DFT results

bare, unpassivated (-111) surface of the monoclinic polymorph of HfO2, Cl atom (in ClOS; bonded to S, and to Hf of the surface) of reacted SOCl2 (split into ClOS (on Hf and O) and Cl (on Hf)), surface concentration Γ = 0.76 nm⁻² by r2SCAN on r2SCAN+rVV10 geometries (remark: other products may be lower) -> ground-state Bader charge of Cl -0.46 e, final-state Bader charge of Cl, including the core-hole charge 0.09 e, gain in QTAIM electron population of the adsorbate due to the core hole (exaggerates the charge transfer) 0.28